With HSE06 on r2SCAN geometries, we obtain for an H atom (of a hydroxyl; nearest O at 0.974 and 2.18 Å; its O has In at 2.22 Å (which has 6 O), In at 2.24 Å (6 O), In at 2.65 Å (6 O)) at interstitial H (charge -1; as a hydroxyl; nearest metals Zn at 2.6 Å, In at 2.7 Å, In at 2.8 Å, Zn at 2.9 Å and In at 3.1 Å) in In-Zn-O in the amorphous phase (In:Zn at. ratio 2:1) (remark: such values missed their lab check, which had only other elements; a learned potential made the glass; it may ionize in a larger cell; metals trap two of the electrons, and in HSE06 such forms are almost never as stable as charge +1) a ²H quadrupole coupling constant C_Q of 0.272 MHz and a quadrupole asymmetry parameter η of 0.02.
With r2SCAN + Boltzmann transport with a constant relaxation time, we obtain for Ba2Nb5O9 in P4/mmm (r2SCAN structure) (remark: this method missed its lab check on Hall coefficients for a constant mean free path; so anisotropic that a polycrystal's value can lie far from the mean) a normal Hall coefficient at 295 K (low field along a, negative for n-type conduction) of -6.82 ×10⁻¹⁰ m³/C, an ordinary part of the weak-field Hall coefficient at 295 K for H//c (R$_H$ < 0 if electron-like) of -3.31 ×10⁻¹⁰ m³/C and a direction-averaged ordinary low-field Hall coefficient R$_H$ at 295 K (negative for electrons) of -5.65 ×10⁻¹⁰ m³/C.
With rev-vdW-DF2, we obtain for thiophene adsorbed on W(110), with half a layer of O in threefold hollows (2×1) (coverage 0.88 per nm², intact) a length of the shortest adsorbate-to-surface S-W bond of 2.77 Å.
With r2SCAN+rVV10, we obtain for the Cu(001)/wz-AlN(0001)/Cu(001) heterostructure under short-circuit conditions (8 cation planes thick, fcc Cu strained to fit the film, abrupt single-domain model) (remark: the same calculation in HSE06 missed its lab check; the electrode is strained by up to 6.4%) an electron Schottky barrier height with polarization pointing away from the interface of 3.50 eV, an electron Schottky barrier height with polarization pointing toward the interface of 2.63 eV, a hole Schottky barrier height with polarization pointing away from the interface of 1.40 eV and a Schottky barrier for holes Φ$_{Bp}$ (P toward the contact) of 2.27 eV.
Calculations on the cleavage of the Si-N bond in Si(NH$_2$)$_2$(OH)-NHSiH$_3$ (Si3N4 cluster model) by aqueous HF in the presence of acetic acid (3 further explicit waters, etchant at 1 mol/L, its parts already together, associative path) with LC-ωPBE-D3(BJ)/SMD//B3LYP-D4 (remark: this method missed its lab check) yield a Gibbs free energy of association of the separated reactants into the reactant complex at 25 °C of -26.8 kJ mol⁻¹, a free energy of the Si–F bond-forming transition state TS1 relative to the isolated reactants at 25 °C of -4.3 kJ mol⁻¹, a ΔG of the first intermediate (adduct) vs. separated reactants at 25 °C of -49.5 kJ mol⁻¹, a G(INT2, adduct) − G(separated reactants) at 25 °C of -70.9 kJ mol⁻¹, a G(TS3, Si-O forming) − G(separated reactants) at 25 °C of -39.5 kJ mol⁻¹ and a Gibbs energy ΔG at 25 °C of the third intermediate (an adduct) referenced to infinitely separated reactants of -62.5 kJ mol⁻¹.
With r2SCAN-D4//ωB97X-D3(BJ), we obtain for the gas-phase abstraction Ru(C6H6)(chd) + Cl → Ru(cyclo[CH2CHCHCHCHCH])(C6H6) + HCl (chd: 1,3-cyclohexadiene) (remark: the same calculation in ωB97M-V missed its lab check on transition metals' reaction enthalpies) a molar reaction enthalpy Δ$_r$H at T = 298 K of -84.1 kJ mol⁻¹.
With BEEF-vdW on rev-vdW-DF2 geometries, we obtain for an ordered monolayer of the carboxylic acid C7H6O2 (R-COOH → RCOO* + ½ H2, R = phenyl) on (100) face of bare copper (5.26 molecules per nm², 2 per cell) (remark: not checked against measurements) a monolayer formation energy per molecule from the uncoated substrate and the vapor (negative values favorable) of -0.76 eV and a work function Φ of the uncoated substrate of 4.74 eV.
With harmonic transition-state theory on RPBE//rev-vdW-DF2, we obtain for HCO(a) → CH(a) + O(a) on the Si-terminated (10-12) face of NbSi$_2$ (remark: the surface itself rearranges) a log10 of the reverse reaction rate per site in s⁻¹ at unit coverages and 300 °C of -5.5.